Relaxed structures from a DFT study of SiBr2Cl adsorbed on Si-terminated Mo3Si(110) precovered with 11.8 O per nm²

They can include metastable forms and reference structures, such as a clean host or a free molecule. Learned potentials proposed many of the starting structures, and made any amorphous part.

A slab (Br2ClMo48O16Si25), relaxed in rev-vdW-DF2 with the first 32 atoms held:
92
Lattice="11.9807 0 0 -3.9936 11.2955 0 0 0 22.5" pbc="T T F"
Si 5.99 0 6
Si 9.984 1.412 6
Si 1.997 2.824 6
Si 5.99 4.236 6
Si -1.997 5.648 6
Si 1.997 7.06 6
Si 5.99 8.472 6
Si -1.997 9.884 6
Mo 0.499 0.706 6.865
Mo 3.494 0.706 6.865
Mo -0.499 3.53 6.865
Mo 8.486 3.53 6.865
Mo 4.493 6.354 6.865
Mo 7.488 6.354 6.865
Mo 0.499 9.178 6.865
Mo 3.494 9.178 6.865
Mo 7.987 0.706 7.729
Mo 5.99 2.118 7.729
Mo 3.994 3.53 7.729
Mo 1.997 4.942 7.729
Mo 0 6.354 7.729
Mo -1.997 7.766 7.729
Mo 7.987 9.178 7.729
Mo 5.99 10.589 7.729
Mo 1.498 2.118 8.594
Mo 10.483 2.118 8.594
Mo 6.489 4.942 8.594
Mo 9.485 4.942 8.594
Mo 2.496 7.766 8.594
Mo 5.491 7.766 8.594
Mo -1.498 10.589 8.594
Mo 1.498 10.589 8.594
Si 0.047 4.236 9.447
Si 0.019 0.006 9.486
Si 3.965 1.438 9.464
Si 7.947 2.816 9.472
Si 4.01 5.648 9.465
Si 7.965 7.057 9.487
Si 0.017 8.446 9.456
Si 3.974 9.896 9.499
Mo 9.407 0.677 10.335
Mo 6.467 0.765 10.334
Mo 5.465 3.517 10.348
Mo 2.53 3.576 10.33
Mo 1.478 6.334 10.279
Mo -1.455 6.399 10.32
Mo -2.526 9.118 10.352
Mo 6.499 9.231 10.359
Mo 10.019 3.508 11.001
Mo 0.014 10.523 11.024
Mo 4.027 7.735 11.15
Mo -0.011 2.074 11.214
Mo 8.088 4.936 11.155
Mo 2.039 9.208 11.247
Mo 2.035 0.581 11.307
Mo 6.01 6.324 11.255
Mo 0.483 4.986 12.034
Mo 4.508 2.032 12.094
Mo 8.517 7.623 12.078
Mo 7.458 10.658 12.086
Mo 7.44 2.059 12.18
Mo 3.428 4.977 12.159
Mo -0.491 7.577 12.161
Mo 4.488 10.697 12.161
Si 1.853 2.867 12.711
Si 5.966 4.277 12.815
Si 2.101 7.115 12.784
Si 5.543 8.378 13.043
O 11.356 1.261 13.143
O 8.728 5.731 13.062
O -2.667 10.872 13.094
O 2.784 1.625 13.217
Si 9.967 2.16 13.226
O 6.739 7.253 13.187
Si -1.293 9.943 13.201
O 2.6 10.024 13.211
Si 10.069 4.788 13.251
Si 1.227 10.957 13.26
O 8.72 1.09 13.545
O 4.527 3.81 13.505
O -1.875 8.413 13.525
O 6.032 9.899 13.525
O 5.754 1.208 13.551
O 7.202 3.569 13.58
O 1.865 4.269 13.574
O -0.677 5.862 13.576
O -0.055 10.442 14.229
O 10.055 3.468 14.281
Si 2.444 7.137 15.174
Br 4.566 8.105 15.44
Cl 2.68 5.381 16.196
Br 1.091 8.393 16.388

A slab (Br2ClMo48O16Si25), relaxed in rev-vdW-DF2 with the first 32 atoms held:
92
Lattice="11.9807 0 0 -3.9936 11.2955 0 0 0 22.5" pbc="T T F"
Si 5.99 0 6
Si 9.984 1.412 6
Si 1.997 2.824 6
Si 5.99 4.236 6
Si -1.997 5.648 6
Si 1.997 7.06 6
Si 5.99 8.472 6
Si -1.997 9.884 6
Mo 0.499 0.706 6.865
Mo 3.494 0.706 6.865
Mo -0.499 3.53 6.865
Mo 8.486 3.53 6.865
Mo 4.493 6.354 6.865
Mo 7.488 6.354 6.865
Mo 0.499 9.178 6.865
Mo 3.494 9.178 6.865
Mo 7.987 0.706 7.729
Mo 5.99 2.118 7.729
Mo 3.994 3.53 7.729
Mo 1.997 4.942 7.729
Mo 0 6.354 7.729
Mo -1.997 7.766 7.729
Mo 7.987 9.178 7.729
Mo 5.99 10.589 7.729
Mo 1.498 2.118 8.594
Mo 10.483 2.118 8.594
Mo 6.489 4.942 8.594
Mo 9.485 4.942 8.594
Mo 2.496 7.766 8.594
Mo 5.491 7.766 8.594
Mo -1.498 10.589 8.594
Mo 1.498 10.589 8.594
Si 3.94 1.432 9.434
Si 0.031 4.203 9.424
Si 0.021 0.039 9.522
Si 7.938 2.827 9.451
Si 3.998 5.645 9.47
Si 8.002 7.027 9.487
Si 0.003 8.429 9.477
Si 3.997 9.901 9.456
Mo 9.422 0.662 10.341
Mo 6.48 0.751 10.299
Mo 5.449 3.515 10.29
Mo 2.512 3.578 10.332
Mo 1.491 6.334 10.306
Mo -1.466 6.368 10.349
Mo 6.524 9.233 10.343
Mo -2.53 9.122 10.354
Mo 9.948 3.474 11.019
Mo -0.021 10.538 11.02
Mo 4.043 7.808 11.106
Mo 6.028 6.408 11.188
Mo 2.038 9.265 11.169
Mo 7.993 4.85 11.343
Mo 2.018 0.669 11.408
Mo -0.03 2.112 11.385
Mo 4.53 1.956 11.965
Mo 0.323 4.926 11.958
Mo 7.408 2.008 12.12
Mo 8.549 7.673 12.092
Mo 4.464 10.639 12.129
Mo 7.454 10.597 12.11
Mo 3.53 5.107 12.249
Mo -0.496 7.679 12.186
Si 2.129 7.039 12.721
Si 5.689 4.246 12.753
Si 2.247 3.191 12.919
O 11.203 1.142 13.133
O 8.754 5.785 13.104
O 6.719 7.234 13.101
O 2.579 10.066 13.137
O -2.674 10.931 13.141
O 2.821 1.665 13.185
Si 9.864 2.112 13.245
O 0.617 3.198 13.159
O 7.184 3.808 13.249
Si 5.437 8.282 13.165
Si 10.034 4.761 13.29
Si -1.301 9.995 13.261
Si 1.213 10.994 13.269
O 8.606 1.057 13.546
O 5.753 1.263 13.531
O 5.958 9.83 13.511
O -0.654 5.767 13.564
O -1.899 8.47 13.57
O 1.023 7.763 13.651
O 9.915 3.426 14.293
O -0.05 10.505 14.266
Si 3.602 5.314 14.679
Br 4.498 7.698 15.297
Br 5.105 4.132 15.894
Cl 1.957 5.391 15.928

A slab (Br2ClMo48O16Si25), relaxed in rev-vdW-DF2 with the first 32 atoms held:
92
Lattice="11.9807 0 0 -3.9936 11.2955 0 0 0 22.5" pbc="T T F"
Si 5.99 0 6
Si 9.984 1.412 6
Si 1.997 2.824 6
Si 5.99 4.236 6
Si -1.997 5.648 6
Si 1.997 7.06 6
Si 5.99 8.472 6
Si -1.997 9.884 6
Mo 0.499 0.706 6.865
Mo 3.494 0.706 6.865
Mo -0.499 3.53 6.865
Mo 8.486 3.53 6.865
Mo 4.493 6.354 6.865
Mo 7.488 6.354 6.865
Mo 0.499 9.178 6.865
Mo 3.494 9.178 6.865
Mo 7.987 0.706 7.729
Mo 5.99 2.118 7.729
Mo 3.994 3.53 7.729
Mo 1.997 4.942 7.729
Mo 0 6.354 7.729
Mo -1.997 7.766 7.729
Mo 7.987 9.178 7.729
Mo 5.99 10.589 7.729
Mo 1.498 2.118 8.594
Mo 10.483 2.118 8.594
Mo 6.489 4.942 8.594
Mo 9.485 4.942 8.594
Mo 2.496 7.766 8.594
Mo 5.491 7.766 8.594
Mo -1.498 10.589 8.594
Mo 1.498 10.589 8.594
Si 3.941 1.429 9.434
Si 0.043 4.202 9.44
Si 0.023 0.045 9.517
Si 7.938 2.809 9.457
Si 4.006 5.638 9.459
Si 7.982 7.061 9.458
Si 0.01 8.426 9.453
Si 3.987 9.896 9.474
Mo 9.418 0.674 10.349
Mo 6.468 0.769 10.333
Mo 5.454 3.528 10.332
Mo 2.524 3.568 10.342
Mo 1.503 6.31 10.294
Mo -1.449 6.372 10.33
Mo 6.519 9.255 10.331
Mo -2.53 9.107 10.353
Mo 9.965 3.473 11.006
Mo -0.041 10.507 11.009
Mo 8.044 4.918 11.134
Mo 4.01 7.768 11.141
Mo 6.039 6.356 11.168
Mo 2.011 9.237 11.189
Mo 1.991 0.659 11.371
Mo 0.004 2.131 11.382
Mo 4.527 1.929 11.963
Mo 0.38 4.962 11.999
Mo 8.514 7.607 12.091
Mo 7.369 2.081 12.201
Mo -0.549 7.568 12.192
Mo 4.434 10.675 12.167
Mo 7.45 10.654 12.151
Mo 3.595 5.09 12.304
Si 5.935 8.57 12.684
Si 5.808 4.268 12.795
Si 1.855 7.065 12.772
O 8.646 5.679 13.049
O 11.211 1.185 13.146
O 2.798 1.591 13.099
Si 2.326 3.179 13.146
O 3.517 7.117 13.117
Si 9.842 2.116 13.242
O 0.679 3.211 13.157
O 6.656 7.188 13.174
Si -1.339 9.928 13.22
O 2.55 9.995 13.167
O -2.685 10.904 13.153
Si 9.985 4.736 13.265
Si 1.168 10.917 13.266
O 5.657 1.187 13.545
O 8.588 1.053 13.561
O -0.765 5.802 13.591
O -1.94 8.408 13.562
O 5.953 9.924 13.62
O 6.931 3.503 13.668
O 9.904 3.419 14.295
O -0.08 10.377 14.257
Si 3.554 5.141 14.823
Cl 2.037 6.416 15.587
Br 2.759 3.111 15.71
Br 5.353 5.641 16.044

A slab (Br2ClMo48O16Si25), relaxed in rev-vdW-DF2 with the first 32 atoms held:
92
Lattice="11.9807 0 0 -3.9936 11.2955 0 0 0 22.5" pbc="T T F"
Si 5.99 0 6
Si 9.984 1.412 6
Si 1.997 2.824 6
Si 5.99 4.236 6
Si -1.997 5.648 6
Si 1.997 7.06 6
Si 5.99 8.472 6
Si -1.997 9.884 6
Mo 0.499 0.706 6.865
Mo 3.494 0.706 6.865
Mo -0.499 3.53 6.865
Mo 8.486 3.53 6.865
Mo 4.493 6.354 6.865
Mo 7.488 6.354 6.865
Mo 0.499 9.178 6.865
Mo 3.494 9.178 6.865
Mo 7.987 0.706 7.729
Mo 5.99 2.118 7.729
Mo 3.994 3.53 7.729
Mo 1.997 4.942 7.729
Mo 0 6.354 7.729
Mo -1.997 7.766 7.729
Mo 7.987 9.178 7.729
Mo 5.99 10.589 7.729
Mo 1.498 2.118 8.594
Mo 10.483 2.118 8.594
Mo 6.489 4.942 8.594
Mo 9.485 4.942 8.594
Mo 2.496 7.766 8.594
Mo 5.491 7.766 8.594
Mo -1.498 10.589 8.594
Mo 1.498 10.589 8.594
Si 3.94 1.432 9.433
Si 0.032 4.203 9.424
Si 0.021 0.039 9.521
Si 7.938 2.827 9.451
Si 3.998 5.645 9.471
Si 8.002 7.027 9.487
Si 0.003 8.43 9.478
Si 3.997 9.901 9.456
Mo 9.422 0.663 10.341
Mo 6.481 0.751 10.299
Mo 5.449 3.514 10.29
Mo 2.512 3.578 10.332
Mo 1.491 6.334 10.306
Mo -1.466 6.368 10.35
Mo 6.524 9.233 10.342
Mo -2.53 9.122 10.354
Mo 9.948 3.475 11.02
Mo -0.02 10.539 11.02
Mo 4.043 7.808 11.106
Mo 6.028 6.409 11.188
Mo 2.038 9.266 11.168
Mo 7.993 4.851 11.344
Mo 2.018 0.669 11.408
Mo -0.03 2.113 11.385
Mo 4.53 1.956 11.965
Mo 0.324 4.926 11.959
Mo 7.407 2.009 12.12
Mo 8.548 7.674 12.092
Mo 4.465 10.638 12.128
Mo 7.453 10.598 12.108
Mo -0.496 7.68 12.186
Mo 3.529 5.108 12.251
Si 5.691 4.249 12.75
Si 2.129 7.04 12.722
Si 2.248 3.191 12.92
O 11.204 1.143 13.133
O 8.754 5.787 13.104
O 6.718 7.235 13.1
O 2.58 10.066 13.137
O -2.675 10.931 13.14
O 2.82 1.664 13.186
Si 9.864 2.112 13.245
O 0.618 3.199 13.16
O 7.185 3.81 13.248
Si 5.436 8.283 13.169
Si 10.034 4.763 13.29
Si -1.302 9.995 13.261
Si 1.213 10.994 13.269
O 8.606 1.057 13.546
O 5.754 1.263 13.53
O 5.96 9.832 13.509
O -0.654 5.768 13.564
O -1.898 8.47 13.57
O 1.023 7.764 13.651
O 9.915 3.427 14.292
O -0.05 10.506 14.266
Si 3.603 5.316 14.679
Br 4.503 7.706 15.299
Br 5.109 4.144 15.898
Cl 1.962 5.401 15.933

A slab (Br2ClMo48O16Si25), relaxed in rev-vdW-DF2 with the first 32 atoms held:
92
Lattice="11.9807 0 0 -3.9936 11.2955 0 0 0 22.5" pbc="T T F"
Si 5.99 0 6
Si 9.984 1.412 6
Si 1.997 2.824 6
Si 5.99 4.236 6
Si -1.997 5.648 6
Si 1.997 7.06 6
Si 5.99 8.472 6
Si -1.997 9.884 6
Mo 0.499 0.706 6.865
Mo 3.494 0.706 6.865
Mo -0.499 3.53 6.865
Mo 8.486 3.53 6.865
Mo 4.493 6.354 6.865
Mo 7.488 6.354 6.865
Mo 0.499 9.178 6.865
Mo 3.494 9.178 6.865
Mo 7.987 0.706 7.729
Mo 5.99 2.118 7.729
Mo 3.994 3.53 7.729
Mo 1.997 4.942 7.729
Mo 0 6.354 7.729
Mo -1.997 7.766 7.729
Mo 7.987 9.178 7.729
Mo 5.99 10.589 7.729
Mo 1.498 2.118 8.594
Mo 10.483 2.118 8.594
Mo 6.489 4.942 8.594
Mo 9.485 4.942 8.594
Mo 2.496 7.766 8.594
Mo 5.491 7.766 8.594
Mo -1.498 10.589 8.594
Mo 1.498 10.589 8.594
Si 7.949 2.828 9.441
Si 0.038 4.236 9.431
Si 3.99 5.674 9.44
Si 0.03 0.026 9.491
Si 3.971 1.441 9.473
Si 7.984 7.06 9.471
Si 0.001 8.431 9.478
Si 4.007 9.883 9.467
Mo 9.416 0.665 10.34
Mo 6.487 0.793 10.325
Mo 5.452 3.547 10.312
Mo 2.528 3.575 10.307
Mo -1.492 6.39 10.335
Mo 6.527 9.251 10.338
Mo 1.442 6.33 10.403
Mo -2.532 9.127 10.366
Mo 9.979 3.498 10.991
Mo -0.035 10.542 11.027
Mo 4.027 7.738 11.143
Mo 2.051 9.284 11.124
Mo -0.006 2.102 11.226
Mo 8.014 4.891 11.194
Mo 6.049 6.335 11.176
Mo 2.019 0.632 11.375
Mo 0.376 4.848 12.034
Mo 4.552 2.088 12.054
Mo 3.597 5.007 12.079
Mo 8.54 7.625 12.116
Mo 4.441 10.621 12.14
Mo 7.473 10.687 12.143
Mo 7.282 2.084 12.165
Mo -0.603 7.711 12.2
Si 1.985 3.014 12.734
Si 5.935 8.596 12.694
Si 1.945 7.198 12.757
Si 5.936 4.27 12.88
O 11.294 1.272 13.136
O 8.652 5.684 13.087
O 3.512 6.855 13.141
O 2.577 9.998 13.146
O 2.823 1.703 13.235
Si 9.865 2.116 13.166
Si 9.986 4.725 13.244
O 6.64 7.201 13.163
O -2.665 10.953 13.158
Si -1.336 9.965 13.302
Si 1.19 10.914 13.262
O 8.584 1.081 13.477
O 5.725 1.175 13.528
O 2.076 4.43 13.582
O -0.717 5.722 13.552
O -1.991 8.457 13.618
O 6.014 9.969 13.614
O 0.846 7.759 13.761
O 9.867 3.398 14.257
O -0.076 10.475 14.282
Si 6.248 4.57 15.27
Cl 6.902 2.769 16.022
Br 4.2 4.947 16.055
Br 7.598 6.134 16.099

A slab (Mo48O16Si24), relaxed in rev-vdW-DF2 with the first 32 atoms held:
88
Lattice="11.9807 0 0 -3.9936 11.2955 0 0 0 22.5" pbc="T T F"
Si 5.99 0 6
Si 9.984 1.412 6
Si 1.997 2.824 6
Si 5.99 4.236 6
Si -1.997 5.648 6
Si 1.997 7.06 6
Si 5.99 8.472 6
Si -1.997 9.884 6
Mo 0.499 0.706 6.865
Mo 3.494 0.706 6.865
Mo -0.499 3.53 6.865
Mo 8.486 3.53 6.865
Mo 4.493 6.354 6.865
Mo 7.488 6.354 6.865
Mo 0.499 9.178 6.865
Mo 3.494 9.178 6.865
Mo 7.987 0.706 7.729
Mo 5.99 2.118 7.729
Mo 3.994 3.53 7.729
Mo 1.997 4.942 7.729
Mo 0 6.354 7.729
Mo -1.997 7.766 7.729
Mo 7.987 9.178 7.729
Mo 5.99 10.589 7.729
Mo 1.498 2.118 8.594
Mo 10.483 2.118 8.594
Mo 6.489 4.942 8.594
Mo 9.485 4.942 8.594
Mo 2.496 7.766 8.594
Mo 5.491 7.766 8.594
Mo -1.498 10.589 8.594
Mo 1.498 10.589 8.594
Si 3.954 1.428 9.429
Si 0.036 4.212 9.427
Si 4.007 5.647 9.443
Si 0.02 0.039 9.525
Si 7.947 2.809 9.454
Si 7.985 7.062 9.467
Si 0.005 8.434 9.48
Si 3.992 9.902 9.464
Mo 6.477 0.764 10.325
Mo 5.48 3.497 10.311
Mo 2.524 3.563 10.338
Mo 1.475 6.334 10.305
Mo -1.455 6.372 10.341
Mo 6.514 9.242 10.346
Mo 9.418 0.671 10.35
Mo -2.531 9.114 10.366
Mo 9.964 3.468 11.003
Mo -0.035 10.54 11.023
Mo 8.041 4.92 11.142
Mo 4.013 7.783 11.116
Mo 6.028 6.351 11.173
Mo 2.032 9.259 11.174
Mo 2 0.67 11.408
Mo -0.014 2.116 11.39
Mo 4.527 1.933 11.983
Mo 0.344 4.928 11.979
Mo 3.541 5.023 12.074
Mo 8.54 7.615 12.098
Mo 7.434 10.624 12.149
Mo 7.359 2.079 12.202
Mo -0.507 7.633 12.207
Mo 4.427 10.69 12.157
Si 5.785 4.278 12.774
Si 2.154 6.984 12.754
Si 5.775 8.482 12.761
O 11.196 1.164 13.143
Si 2.294 3.228 13.072
O 8.652 5.67 13.058
O 2.801 1.655 13.177
Si 9.837 2.106 13.248
O 0.645 3.201 13.165
O 6.719 7.215 13.188
O 2.55 10.031 13.151
O -2.693 10.921 13.158
Si 9.98 4.717 13.258
Si -1.343 9.955 13.258
Si 1.162 10.926 13.282
O 5.667 1.203 13.533
O -0.731 5.759 13.534
O 8.58 1.056 13.571
O -1.934 8.43 13.578
O 5.957 9.902 13.591
O 6.913 3.526 13.655
O 1.017 7.695 13.663
O 9.903 3.411 14.297
O -0.098 10.444 14.278
